Computed values

| Compound | Functional | Remark | Result |
|---|---|---|---|
| individual tungsten adatom on a two-monolayer pseudomorphic palladium film on Cu(100) | r2SCAN+rVV10 | a lower site may have been missed; the adatom is metastable, as it's lower once it enters or rearranges the surface; the adatom is partly embedded, or the surface buckles under it; the added element's arrangement is assumed | d_min(adatom–Pd) at the lowest-energy adsorption site 2.36 Å; height above the topmost atom of the clean surface at the most stable adsorption site 1.78 Å; net atomic charge from Bader analysis at the most stable site 0.94 e; abs(m_s) of the adatom from Hirshfeld partitioning, lowest-energy adsorption site 0.86 μ_B |
| isolated Ir adatom on Pd(100) | GGA-PBEsol | - | adatom–Pd bond length (shortest) at the lowest-barrier diffusion transition state 2.36 Å; elevation above the unadsorbed surface's outermost atom at the activated state of the easiest hop 1.67 Å; Bader charge at the saddle point of the lowest-barrier hop -0.03 e; adatom local spin magnetic moment, magnitude, by Hirshfeld analysis at the saddle of the minimum-barrier hop 1.45 μ_B |